DFT results

With rev-vdW-DF2, we obtain for an ordered monolayer of the phosphonic acid C7H9O3P (R-PO(OH)2 → RPO3H* + H*, R = benzyl, H* on a surface anion) on clean α-Al2O3(0001) surface (remark: not checked against measurements; a small difference, which magnifies errors; at one density or more, protons moved, so the layer isn't quite the equation's product; at one density or more, includes a rearrangement of the surface) a reaction energy per added molecule (on going from 2.56 to 3.41 per nm², negative if favourable) of -1.9 eV.
Calculations on CH3OH* decomposition to CH2OH* + H* over Ir(111) in the presence of coadsorbed ethylcyclopentadienyl (EtCp) at 1.9 nm⁻² (surface cell area 1.61 nm²) with harmonic transition-state theory on r2SCAN+rVV10//rev-vdW-DF2 (remark: the same calculation in rev-vdW-DF2 missed its lab check on clean surfaces' barriers) yield a log10 of the forward rate constant in s⁻¹ (200 °C) of 5.9, a log10 of the forward rate constant in s⁻¹ (300 °C) of 6.9, a log10 of the forward rate constant in s⁻¹ (400 °C) of 7.6 and a log10 of the backward rate constant in s⁻¹ (300 °C, per site at unit coverages) of 6.7.
Calculations on an ordered monolayer of the thiol C10H5F17S (R-SH → RS* + ½ H2, R = 1H,1H,2H,2H-perfluorodecyl) on bare Ni(111) (2.75 molecules per nm², 1 per cell) with optB88-vdW on rev-vdW-DF2 geometries (remark: this kind of calculation missed its lab check; such changes were mostly too negative; noisy by about 0.05 eV) yield a change in work function on coating of -0.02 eV.
With HSE06, we obtain for interstitial hydrogen in amorphous indium tin zinc oxide (In:Sn:Zn = 3:1:2) (remark: a learned potential made the glass; not checked against measurements; the RPA puts such levels lower in energy; some of its traps are shallow in r2SCAN, and may ionise in a larger cell) a standard deviation over sites of the transition level (+1/-1) of 0.15 eV and a standard deviation over sites of the transition level (+1/-1, after any downhill hop at each charge) of 0.14 eV.